DFT results

| Crystal | Case | Functional | Remark | Result |
|---|---|---|---|---|
| amorphous In-Ga-Zn oxide (In:Ga:Zn = 3:1:1) | O vacancy (charge +1; the missing O was bonded to 2 In, 1 Ga and 1 Zn; nearest metals Ga at 1.6 Å, In at 2.2 Å, In at 2.3 Å, Zn at 2.6 Å and Ga at 3.2 Å) | HSE06 on r2SCAN geometries | not checked against measurements; a learned potential made the glass; the structure isn't a minimum in HSE06; it may ionize in a larger cell; this form is never the stable one in HSE06 | standard deviation of the full EPR spectrum due to In, Ga and H hyperfine splittings 95.1 mT; square root of the second central moment of the full EPR spectrum due to In, Ga and H hyperfine interactions without the nucleus contributing most 34.1 mT; participation ratio P of the spin distribution (~170-atom cell, whole cell = 1) 0.037 |
| 2-atom Rh cluster on TiN(111) capped by 1 ML F occupying the N sites of the following layer | lowest-energy motif found, surface reactions not excluded | r2SCAN+rVV10 | it reacts with the surface, and a lower structure may well be missing; an idealized termination | shortest intracluster Rh–Rh distance 2.49 Å; nearest-neighbor distance to a surface F atom 2.01 Å; net atomic charge summed over the cluster, Bader method -0.65 e; sum of the Hirshfeld spin moments of the cluster atoms 0.0 μ_B; adhesion energy relative to the free cluster frozen in its supported geometry (positive = bound) 4.63 eV |